Q: What does r²SCAN give for Pb2Pd3S2 in Pmmn?
A: The cell volume per atom is 20.9 Å^3/atom.

Task: estimate the r²SCAN result for WTaHfB2 in Amm2.
Answer: cell volume per atom 12.8 Å^3/atom

Q: What does r²SCAN give for SnGeSi4 in R-3m?
A: The formation enthalpy is 0.10 eV per atom.

Task: estimate the r²SCAN+rVV10 result for Li2B in R3m.
Answer: width of the photon-energy range with indefinite permittivity 0.15 eV, C*_ab 21, CIE 1976 lightness (L*) 90, a* (CIE 1976 L*a*b*) 2, CIELAB yellow-blue coordinate b* 21 and smallest principal plasma frequency ħω_p 3.04 eV

Task: estimate the AMSET without the carriers' screening of phonons (r²SCAN's bands fitted to HSE06's, with spin-orbit coupling) result for Sn3TeSe2 in Pnma (temperature: 600, bands: hse06, carriers: electrons, doping: 19).
Answer: Seebeck coefficient calculated with AMSET at 600 K and an electron concentration of 10¹⁹ cm⁻³ -367 μV/K

Task: estimate the r²SCAN result for Mg4O in R-3m (spin-orbit: if heavy).
Answer: line resistivity at 8 nm linewidth and 300 K (square cross-section, r2SCAN with any spin-orbit coupling correction) 14.4 uOhm cm

Task: estimate the r²SCAN result for GaRbCs2OS2 (010) in P2_1/c.
Answer: specific surface energy 0.20 J m⁻²

Task: estimate the r²SCAN result for SnPtRuZrHfTe in Pmm2.
Answer: computed min. direct gap 0.96 eV

Q: What does r²SCAN give for CuSi2O5 in Pnnm?
A: The K_0 is 31 GPa.

Q: What does r²SCAN give for WCaN2 in P2_1/m?
A: The density is 9.07 g/cm^3, the signed distance to the hull of all other phases (positive above) is 165 meV atom⁻¹, the cohesive energy is 5.83 eV per atom and the electronic DOS g(E_F) is 0.17 per eV per atom.

Task: estimate the HSE06 result for K2Ba2Bi2WTeO12 in P2/m.
Answer: computed band gap 1.58 eV

Q: What does r²SCAN give for spinel nickel cobalt sulfide?
A: The cell volume per atom is 14.4 Å^3/atom.

Task: estimate the r²SCAN result for TlBa2BiTi4O12 in Amm2.
Answer: net magnetic moment μ 0.00 μB/atom

Task: estimate the r²SCAN result for Fe5O8 in P4_332.
Answer: formation enthalpy -1.59 eV per atom

Task: estimate the HSE06 result for SnScLi in F-43m.
Answer: computed min. direct gap 1.38 eV, computed E_gap with SO coupling 1.01 eV, density 3.76 g/cm^3 and signed distance to the hull of all other phases (positive above) 212 meV atom⁻¹

Q: What does PBEsol give for κ-Ga2O3 in Pna21?
A: The formation enthalpy is -1.92 eV per atom.
Experiment gives Ga2O3 (β, C2/m) a formation enthalpy of -260.3 kcal/mol (298 K).